Compound	Symmetry	Case	Functional	Result
4H-zinc sulphide	-	strained +1.5% in shear between [11-20] and [1-100]	Stillinger-Weber (force field)	E_strain 0.309 meV/atom; shear stress component 0.315 GPa
Al6AsP5	P3m1, trigonal	+2% biaxial strain parallel to (0001)	GFN1-xTB (tight binding)	E_strain 7.172 meV/atom; mean in-plane stress (negative in compression) 2.599 GPa